Computed values

According to a calculation of effective masses (r²SCAN on HSE06's structure, without spin-orbit coupling), SnP2O7 in P6_3/m, hexagonal has an energy of the lowest opposite-spin conduction state above the conduction band minimum of 0.00 eV, a splitting between the lowest and next conduction bands at the conduction band minimum of 0.90 eV, a minimum splitting between the top two valence bands near the VBM of 0.00 eV, a smallest principal effective mass of holes of 1.80 m_0, an effective hole mass mh* along the direction of largest mass of 7.77 m_0 and an absolute VBM offset between spin channels of 0.00 eV.

According to a calculation of effective masses (r²SCAN on HSE06's structure, without spin-orbit coupling), Ga3Se2O8F5 in C2/c, monoclinic has an energy of the lowest opposite-spin conduction state above the conduction band minimum of 0.00 eV, a splitting between the lowest and next conduction bands at the conduction band minimum of 0.96 eV, a minimum splitting between the top two valence bands near the VBM of 0.00 eV, a smallest principal effective mass of holes of 4.04 m_0, an absolute VBM offset between spin channels of 0.00 eV and an energy separation to the next band at the valence band maximum of 0.02 eV.